tungsten (110) (clean starting surface, added hydrogen coverage 21.2 nm⁻²), recoil ejection of WH from the surface, single trajectory, E_recoil = 10.95 eV, whole-group kick of WH (shared ligands counted) outward along the normal, 10 W-W + 3 W-H + 1 H-W anchoring bonds, W depth 1.21 Å below the highest atom, 0.85 nm² cell at 0 K by r²SCAN molecular dynamics → θ of ejected WH₄ (from the normal, on clearing the surface) 13 °, E_trans,∥(WH₄) on clearing the surface 0.01 eV, kinetic energy of WH₄ in its center-of-mass frame as it clears the surface 0.39 eV, lattice kinetic energy as the departing WH₄ clears the slab 1.79 eV, displacement of the most displaced slab atom as the departing WH₄ clears the surface 1.68 angstrom
ordered Mg₀.₁₂₅Zn₀.₈₇₅Se (F4̄3m, #216), As incorporated on the Zn sublattice (AsZn), ordered compound, not a random alloy, Wyckoff site 4b, 4 × Se at d_avg = 2.47 Å by DD-RSH-CAM → ZPL energy for hole capture by the 0 charge state 2.12 eV, relaxation energy for hole capture in charge state 0 0.86 eV, average phonon energy for hole capture in charge state 0 14 meV, lower limit on the Huang–Rhys factor for hole capture by a center of charge 0 60.8, ΔEb (classical, nonradiative hole capture, q = 0) 0.46 eV, emission peak energy for radiative hole capture in charge state 0 1.26 eV
ordered In₀.₂₅Al₀.₇₅As (P4̄3m, #215), Mg incorporated on the In sublattice (MgIn), ordered alloy by HSE06 + a hydrogenic model with r²SCAN's band mass (remark: not checked against measurements) → acceptor ionization energy (0/−) 0.09 eV, (0/−) charge transition level below the CBM 2.07 eV
clean Co(0001), C atom (in CO; bonded to O, and to 3 Co of the surface) of the adsorbed product of the step Mo(CO)6 → Mo(CO)5* + CO*, surface coverage 1.19 nm⁻² by r²SCAN+rVV10 (remark: the product may have lower forms) → C–O bond length 1.18 angstrom, min. C-Co bond length (to surface) 1.95 angstrom, maximum C–Co bond distance to the substrate 2.01 angstrom, height above the topmost non-hydrogen atom of the adsorbate-free surface 1.5 angstrom
reaction Al(C2H5)2(Cp)* → Al(C2H5)2* + (Cp)* on Al-terminated D023-ZrAl3(110) by harmonic transition-state theory on r²SCAN+rVV10//rev-vdW-DF2 (remark: the same calculation in rev-vdW-DF2 missed its lab check on barriers; a reactant or product has no intact minimum) → log10 of the forward rate constant in s⁻¹ at 200 °C 6.9, log10 of the forward rate constant in s⁻¹ at 300 °C 8.0, log10 of the forward rate constant in s⁻¹ at 400 °C 8.8, log10 of the probability of reaction per surface impingement from the gas at 300 °C 0.0
Si dangling bond back-bonded to two Si and one O near the HfSiO₄/Si(001) interface, 0.7 Å into the Si from interface 1, the upper (001) face of Si against HfSiO4, total charge 0, reaction: Si-H + HF → Si-F + H2 by RPBE (remark: one path at one site in one model; not checked against measurements) → ΔE‡ (forward) 0.40 eV, activation energy for the reverse reaction, Ea,r 1.45 eV, ΔE_rxn -1.05 eV
HfCpCl3 adsorbed on Hf/N-terminated HfN(100) by rev-vdW-DF2 (remark: this method missed its lab check) → adsorption energy (negative values indicate binding) -3.48 eV, energy of formation from Hf(s), CH₄(g), HCl(g) and H₂(g) -3.05 eV
O-site C with added H close to the a-Al₂O₃/a-InGaZnO₄ interface, 2.8 Å from interface 1 on the amorphous InGaZnO₄ side by DFT-HSE06 (remark: one site in one model; the passivant doesn't stay bonded at the defect; its depth differs with its charge) → net magnetic moment (spin only) in charge state +7 0.00 Bohr magnetons
formation of [Bi(NH₂OH)₂(H₂O)₆]³⁺ from [Bi(NH₂OH)(H₂O)₇]³⁺ and NH₂OH in water with loss of H₂O, ligand, in any protonation state: hydroxylamine by ωB97M-V/SMD//B3LYP-D4 with 12 explicit outer waters (remark: this method missed its lab check; the method's mean absolute error on like measurements is 2.5 log units) → log10 of the complex formation constant at 25 °C 3.1, ΔG° of reaction at 25 °C -17.8 kJ/mol
LiNbO3-type LiTaO₃, Re incorporated on the Ta sublattice (ReTa) by r²SCAN with HSE06 band edges (remark: such peaks were too low in GaN) → emission peak energy for radiative hole capture in charge state +1 1.98 eV
anatase TiO2 with 2 Al for Ti and 1 O vacancy in 32 formula units, lowest arrangement found, stress-free, space group C2/m, the ideal anatase cell's axes a ≤ b by r²SCAN+rVV10 (remark: this method missed its lab check) → frequency of the a-polarised soft phonon 234 cm⁻¹, soft-mode frequency along the b axis 239 cm⁻¹, soft-mode frequency along the c axis 338 cm⁻¹, soft-mode share of the a-axis lattice permittivity 0.10, soft-mode fraction of the ionic dielectric constant along b 0.11, Δε_soft/ε_ion along c 0.16
N vacancy near the interface of a SiO₂ layer on the polar faces of GaN, 5.9 Å into the GaN from interface 2 (N-face (0001̄) GaN against SiO₂), site bonded to 4 Ga by DFT-r2SCAN (remark: one site in one model; the same calculation in HSE06 missed its lab check) → disproportionation energy U_eff for 2 D^q → D^(q+1) + D^(q−1), q = +1 2.35 eV
beta-Si₃N₄, pair made of P incorporated on the Si sublattice and an interstitial O atom (P_Si–Oᵢ), N↑ − N↓ equivalent to 1 μB at q = -2 and 0 μB at q = -3, higher-lying local minimum at q = -3 by DFT-HSE06 (remark: one charge is never the lowest (negative U); one vibration describes it poorly; such values missed their lab check) → Huang–Rhys factor in charge state -2, starting from the geometry of charge state -3 47, effective mode energy in charge state -2, one-dimensional -2/-3 configuration coordinate 30 meV, Huang–Rhys factor in charge state -3, starting from the geometry of charge state -2 40, effective mode energy in charge state -3, one-dimensional -2/-3 configuration coordinate 56 meV, emission FWHM at 0 K for hole capture in charge state -3 0.54 eV
Pb2ZrTiO6 (R3m), Ru on Zr's site, with the pure elements as reservoirs by r²SCAN with HSE06 band edges (remark: not checked against measurements) → defect formation energy with EF halfway between the VBM and CBM 7.94 eV, energetically most favorable charge state, Fermi level halfway between VBM and CBM 0.00 e
MoC (P6̄m2, #187), vacancy-mediated Au diffusion, substitutional on the Mo site, paired with V_Mo by DFT-r2SCAN (remark: not checked against measurements) → impurity–vacancy binding energy (positive if attractive) 1.14 eV
elementary step SiF₃CH₃* → SiF₂CH₃* + F* at the Co/Si-terminated (110) surface of CoSi₂ by rev-vdW-DF2 (remark: not checked against measurements) → energy of reaction with all species adsorbed separately -0.15 eV